DFT results

formula, theory, remark, stretched Ta-N bond length in the TS geometry (bond breaking) [Å], net atomic Bader charges summed over the adsorbate in the transition state [e], zero-point energy correction to the forward activation energy [eV]
the reaction Ta(CH3O)(NH)* → Ta(CH3O)* + NH* on N-terminated ε-TaN(10-11), rev-vdW-DF2, the saddle has no imaginary mode on a rigid slab, 3.29, -0.22, -0.02